1. Hg₃PtSn₈ [Pm3̄m]: DFT-PBEsol E_f -0.04 eV/atom
2. Be₂Cd₃S₃Se₂ [R3m]: OFR2 (remark: doubtful: it includes the strain energy of another functional's geometry) E_f -0.69 eV/atom